Calculated properties

1. monoclinic AgF₈Y₂ (C2/m): mBEEF theoretical band gap 0.00 eV